DFT results

crystal, case, method, remark, result
the aqueous cleavage of the Si-C bond of Si(OH)F2-CH3 (a cluster model of a low-k organosilicate) by HF2⁻, "3 further explicit waters, etchant at 1 mol/L, associative path", PBE0-D3(BJ)/SMD//B3LYP-D4, this method missed its lab check, "Gibbs energy of the reactant complex relative to the separated reactants (25 °C) 17.1 kJ/mol; Gibbs energy of the first transition state relative to the separated reactants (Si-F forms, 25 °C) 37.3 kJ/mol; Gibbs energy of the first intermediate relative to the separated reactants (adduct, 25 °C) 20.9 kJ/mol; Gibbs energy of the second transition state relative to the separated reactants (Si-F forms and H transfer, 25 °C) 81.4 kJ/mol; Gibbs energy of the second intermediate relative to the separated reactants (adduct, 25 °C) 77.7 kJ/mol; Gibbs energy of the third transition state relative to the separated reactants (3 H transfers, 25 °C) 83.1 kJ/mol"
aqueous cleavage of the B-O bond of [B(OH)3-OSiH3]⁻ (a cluster model of borosilicate glass) by water, "3 further explicit waters, in pure water, dissociative path", LC-ωPBE-D3(BJ)/SMD//B3LYP-D4, this method missed its lab check, "Gibbs energy of the reactant complex relative to the separated reactants (25 °C) 7.1 kJ/mol; Gibbs energy of the first transition state relative to the separated reactants (B-O breaks, 25 °C) 44.8 kJ/mol; Gibbs energy of the intermediate relative to the separated reactants (with the bond broken and nothing in its place, 25 °C) 11.7 kJ/mol; Gibbs energy of the second transition state relative to the separated reactants (B-O forms, 25 °C) 46.1 kJ/mol; Gibbs energy of the product complex relative to the separated reactants (25 °C) 16.0 kJ/mol"
rupture of the silicon–carbon bond of the low-k organosilicate model compound SiF3-CH3 by the F⁻ anion in an aqueous medium, "1 further explicit water, etchant at 1 mol/L, associative path", DLPNO-CCSD(T)/CBS//B3LYP-D4 plus ωB97M-V/SMD solvation, "this method missed its lab check; with so few waters the separated reactants lie too high, so the etchant seems too reactive", "Gibbs energy of the reactant complex relative to the separated reactants (25 °C) 30.8 kJ/mol; Gibbs energy of the first intermediate relative to the separated reactants (adduct, 25 °C) -48.0 kJ/mol; Gibbs energy of the second intermediate relative to the separated reactants (adduct, 25 °C) -8.9 kJ/mol; Gibbs energy of the third transition state relative to the separated reactants (Si-C breaks and H transfer, 25 °C) 91.9 kJ/mol; Gibbs energy of the product complex relative to the separated reactants (25 °C) -148.6 kJ/mol"
aqueous cleavage of the Si-O bond of Si(OH)F2-OH by OH⁻, "associative attack at 1 molar etchant, with 3 more water molecules included explicitly", r2SCAN-D4/SMD//B3LYP-D4, this method missed its lab check, "Gibbs energy of the reactant complex relative to the separated reactants (25 °C) -40.1 kJ/mol; Gibbs energy of the first transition state relative to the separated reactants (Si-O forms and H transfer, 25 °C) 10.3 kJ/mol; Gibbs energy of the intermediate relative to the separated reactants (adduct, 25 °C) -52.2 kJ/mol; Gibbs energy of the second transition state relative to the separated reactants (Si-O breaks and 2 H transfers, 25 °C) 10.0 kJ/mol; Gibbs energy of the product complex relative to the separated reactants (25 °C) -52.3 kJ/mol"
aqueous cleavage of the Si-N bond of Si(NH2)3-N(SiH3)2 (a cluster model of silicon nitride) by water (helped by NH4⁺), "associative attack at 1 molar etchant, with 3 more water molecules included explicitly", ωB97M-V/SMD//B3LYP-D4, this method missed its lab check, "Gibbs energy of the reactant complex relative to the separated reactants (25 °C) 19.5 kJ/mol; Gibbs energy of the first transition state relative to the separated reactants (Si-O forms and H transfer, 25 °C) 44.6 kJ/mol; Gibbs energy of the first intermediate relative to the separated reactants (adduct, 25 °C) -1.2 kJ/mol; Gibbs energy of the second transition state relative to the separated reactants (H transfer, 25 °C) 7.2 kJ/mol; Gibbs energy of the second intermediate relative to the separated reactants (adduct, 25 °C) -26.6 kJ/mol; Gibbs energy of the third transition state relative to the separated reactants (Si-O forms, 25 °C) 17.8 kJ/mol"
HF-induced Si–O bond scission in Si(CH3)3–OSiH3 (low-k OSG cluster model) in water, "associative attack at 1 molar etchant, with 3 more water molecules included explicitly", DLPNO-CCSD(T)/CBS//B3LYP-D4 plus ωB97M-V/SMD solvation, this method missed its lab check, "Gibbs energy of the reactant complex relative to the separated reactants (25 °C) 32.7 kJ/mol; Gibbs energy of the intermediate relative to the separated reactants (adduct, 25 °C) 120.3 kJ/mol; Gibbs energy of the product complex relative to the separated reactants (25 °C) 19.6 kJ/mol"
reaction in water in which H2O2 oxidizes the Si–H bond of Si(SiH3)3–H (a molecular model of silicon), "extra explicit H2O: 3, etchant: 1 mol/L, reaction type: multistep oxidation", LC-ωPBE-D3(BJ)/SMD//B3LYP-D4, this method missed its lab check, "Gibbs energy of the reactant complex relative to the separated reactants (25 °C) 30.7 kJ/mol; Gibbs energy of the first transition state relative to the separated reactants (Si-O forms and 2 H transfers, 25 °C) 119.0 kJ/mol; Gibbs energy of the intermediate relative to the separated reactants (adduct, 25 °C) 116.9 kJ/mol; Gibbs energy of the second transition state relative to the separated reactants (H-O forms, Si-H breaks and O-O breaks, 25 °C) 173.3 kJ/mol; Gibbs energy of the product complex relative to the separated reactants (25 °C) -379.5 kJ/mol"
aqueous cleavage of the Si-F bond of Si(OSiH3)2(OH)-F (a cluster model of fluorinated SiO2) by acid hydrolysis with H3O⁺, "associative attack at 1 molar etchant, with 3 more water molecules included explicitly", PBE0-D3(BJ)/SMD//B3LYP-D4, "this method missed its lab check; probably too high, as the hydronium must stay beside the bond", "Gibbs energy of the reactant complex relative to the separated reactants (25 °C) 32.4 kJ/mol; Gibbs energy of the first transition state relative to the separated reactants (Si-O forms, 25 °C) 68.2 kJ/mol; Gibbs energy of the intermediate relative to the separated reactants (adduct, 25 °C) 64.4 kJ/mol; Gibbs energy of the second transition state relative to the separated reactants (Si-F breaks and H transfer, 25 °C) 94.7 kJ/mol; Gibbs energy of the product complex relative to the separated reactants (25 °C) 56.8 kJ/mol"
Si-Si scission by OH⁻(aq) (Si model cluster: Si(SiH3)(OH)2-SiH3), "associative attack at 1 molar etchant, with 3 more water molecules included explicitly", PBE0-D3(BJ)/SMD//B3LYP-D4, this method missed its lab check, "Gibbs energy of the reactant complex relative to the separated reactants (25 °C) -14.4 kJ/mol; Gibbs energy of the first transition state relative to the separated reactants (Si-O forms, 25 °C) 39.0 kJ/mol; Gibbs energy of the first intermediate relative to the separated reactants (adduct, 25 °C) 13.8 kJ/mol; Gibbs energy of the second transition state relative to the separated reactants (Si-Si breaks, 25 °C) 14.7 kJ/mol; Gibbs energy of the second intermediate relative to the separated reactants (with the bond broken and a new group on the center, 25 °C) -20.2 kJ/mol; Gibbs energy of the third transition state relative to the separated reactants (H transfer, 25 °C) -11.0 kJ/mol"
cleavage of the Si–H bond in the SiGe cluster model Si(GeH3)2(OH)-H by aqueous F⁻, "associative attack at 1 molar etchant, with 3 more water molecules included explicitly", LC-ωPBE-D3(BJ)/SMD//B3LYP-D4, this method missed its lab check, "Gibbs energy of the reactant complex relative to the separated reactants (25 °C) 21.6 kJ/mol; Gibbs energy of the first transition state relative to the separated reactants (Si-F forms, 25 °C) 47.9 kJ/mol; Gibbs energy of the first intermediate relative to the separated reactants (adduct, 25 °C) 40.4 kJ/mol; Gibbs energy of the second intermediate relative to the separated reactants (with the bond broken and a new group on the center, 25 °C) 98.1 kJ/mol; Gibbs energy of the product complex relative to the separated reactants (25 °C) -33.3 kJ/mol"
"aqueous H2O2 etch step on an oxidized Hf nitride surface (cluster Hf(OH)3-NH2, Hf-N bond broken, O-O bond kept)", "with 3 extra explicit water molecules and 1 M etchant, route where the new group first attaches to the metal", PBE0-D3(BJ)/SMD//B3LYP-D4, this method missed its lab check; includes the metal's uptake of water; the metal may hold too few waters, "Gibbs energy of the reactant complex relative to the separated reactants (25 °C) -118.6 kJ/mol; Gibbs energy of the first transition state relative to the separated reactants (Hf-O forms, 25 °C) -87.1 kJ/mol; Gibbs energy of the first intermediate relative to the separated reactants (with the bond whole and a new group other than water on the metal, 25 °C) -103.7 kJ/mol; Gibbs energy of the second transition state relative to the separated reactants (2 H transfers, 25 °C) -85.7 kJ/mol; Gibbs energy of the second intermediate relative to the separated reactants (with the bond whole and a new group other than water on the metal, 25 °C) -118.4 kJ/mol; Gibbs energy of the third transition state relative to the separated reactants (Hf-O forms and 2 H transfers, 25 °C) -108.0 kJ/mol"
acid hydrolysis of the Si-N bond in the silicon oxynitride cluster model Si(OSiH3)(NH2)2-NHSiH3 by aqueous H3O⁺, "associative attack at 1 molar etchant, with 3 more water molecules included explicitly", ωB97M-V/SMD//B3LYP-D4, this method missed its lab check, "Gibbs energy of the reactant complex relative to the separated reactants (25 °C) -6.3 kJ/mol; Gibbs energy of the first transition state relative to the separated reactants (Si-O forms, 25 °C) 7.4 kJ/mol; Gibbs energy of the first intermediate relative to the separated reactants (adduct, 25 °C) -13.1 kJ/mol; Gibbs energy of the second intermediate relative to the separated reactants (adduct, 25 °C) 0.3 kJ/mol; Gibbs energy of the third intermediate relative to the separated reactants (adduct, 25 °C) -58.0 kJ/mol; Gibbs energy of the fourth transition state relative to the separated reactants (Si-O forms, 25 °C) -22.6 kJ/mol"
oxidation of the Ge–Si bond in the SiGe cluster model Ge(SiH3)(OH)2-SiH3 by HOCl in aqueous solution, "extra explicit H2O: 3, etchant: 1 mol/L, reaction type: multistep oxidation", ωB97M-V/SMD//B3LYP-D4, this method missed its lab check, "Gibbs energy of the reactant complex relative to the separated reactants (25 °C) 14.6 kJ/mol; Gibbs energy of the first transition state relative to the separated reactants (Si-O forms and 2 H transfers, 25 °C) 63.0 kJ/mol; Gibbs energy of the first intermediate relative to the separated reactants (with the bond whole, 25 °C) 42.5 kJ/mol; Gibbs energy of the second intermediate relative to the separated reactants (with the bond whole, 25 °C) 28.2 kJ/mol; Gibbs energy of the third transition state relative to the separated reactants (Ge-O forms, Ge-Si breaks and O-Cl breaks, 25 °C) 65.6 kJ/mol; Gibbs energy of the product complex relative to the separated reactants (25 °C) -377.5 kJ/mol"
Si–O bond cleavage in SiF3-OSiF3 (a cluster model of SiO2) by HF in aqueous solution, "associative attack at 1 molar etchant, with 3 more water molecules included explicitly", ωB97M-V/SMD//B3LYP-D4, this method missed its lab check, "Gibbs energy of the reactant complex relative to the separated reactants (25 °C) 20.7 kJ/mol; Gibbs energy of the first transition state relative to the separated reactants (Si-F forms and 2 H transfers, 25 °C) 22.7 kJ/mol; Gibbs energy of the first intermediate relative to the separated reactants (adduct, 25 °C) -15.6 kJ/mol; Gibbs energy of the second transition state relative to the separated reactants (Si-O forms, 25 °C) -3.5 kJ/mol; Gibbs energy of the second intermediate relative to the separated reactants (adduct, 25 °C) -8.1 kJ/mol; Gibbs energy of the product complex relative to the separated reactants (25 °C) -1.5 kJ/mol"
"Si-N cleavage in SiH3-NHSiH3 (cluster model of H-rich nitride or polysilazane, water as reactant and solvent)", "microsolvated by 3 additional waters, in pure water, associative channel", DLPNO-CCSD(T)/CBS//B3LYP-D4 plus ωB97M-V/SMD solvation, this method missed its lab check, "Gibbs energy of the reactant complex relative to the separated reactants (25 °C) 24.3 kJ/mol; Gibbs energy of the first transition state relative to the separated reactants (Si-O forms and 4 H transfers, 25 °C) 110.4 kJ/mol; Gibbs energy of the first intermediate relative to the separated reactants (adduct, 25 °C) 13.5 kJ/mol; Gibbs energy of the second transition state relative to the separated reactants (Si-O forms, 25 °C) 96.5 kJ/mol; Gibbs energy of the second intermediate relative to the separated reactants (adduct, 25 °C) 83.5 kJ/mol; Gibbs energy of the product complex relative to the separated reactants (25 °C) -3.3 kJ/mol"
aqueous cleavage of the Ge-H bond of GeH(GeH3)2-H (a cluster model of germanium) by water (helped by ethylenediamine), "associative attack at 1 molar etchant, with 3 more water molecules included explicitly", PBE0-D3(BJ)/SMD//B3LYP-D4, this method missed its lab check, "Gibbs energy of the reactant complex relative to the separated reactants (25 °C) 19.4 kJ/mol; Gibbs energy of the first transition state relative to the separated reactants (Ge-O forms, 25 °C) 129.5 kJ/mol; Gibbs energy of the first intermediate relative to the separated reactants (adduct, 25 °C) 124.7 kJ/mol; Gibbs energy of the second intermediate relative to the separated reactants (with the bond broken and a new group on the center, 25 °C) 129.1 kJ/mol; Gibbs energy of the product complex relative to the separated reactants (25 °C) 29.3 kJ/mol"